Calculated properties

fluorinated anatase TiO2(001), with 4.7 terminal F per nm², surface Ti atom (bonded to F and 4 O; 1.4 Å below the surface's top heavy atom; one of 6 alike) by r2SCAN+rVV10 (remark: the real surface's full reconstruction is left out) => bonded Ti–F distance 1.74 Å, minimum bond distance r_min(Ti–O) 1.79 Å, longest Ti–O bond 2.02 Å